First-principles data

[r2SCAN-D4//ωB97X-D3(BJ)] gas-phase dissociative ionization e⁻ + LaH(OiPr)2 → LaH(OiPr)⁺ + OiPr + 2 e⁻ (remark: not checked against measurements): thermodynamic energy threshold E_thr at 0 K = 9.70 eV